First-principles data

PBEsol run on BST 50/50 (BaSrTi2O6) (No. 225) finished: formation energy = -3.23 eV per atom
GW (G0W0 from PBE) run on 2H-stannic sulfide (No. 164), biaxially strained by -2.4% in the (0001) plane finished: theoretical band-gap energy = 2.18 eV [measured: unstrained SnS2 (P-3m1): band gap = 2.2 eV (298 K, direct)]
PBE run on SnBr2, sheet finished: E_vac − E_VBM = 6.34 eV
r²SCAN run on tin(IV) oxide (SnO2) (No. 20) finished: theoretical band-gap energy = 2.58 eV [measured: SnO2 (tetragonal): band gap = 3.6 eV (bulk value)]
HSE06 run on LaScSi2O7 (No. 5) finished: theoretical minimum direct energy gap = 6.600 eV
PBE run on Cu2Al2Se3Te (No. 5), -0.8% uniaxial strain parallel to [100] finished: atomic volume = 23.6 A^3/atom
PBE+D3 run on In2B3P5 (No. 44) finished: formation energy = -0.09 eV per atom
PBEsol run on WTi3CN3 (P3m1), +1.5% uniaxial strain along [11-20] finished: DOS within ~0.2 eV of E_F = 0.685 states/eV per atom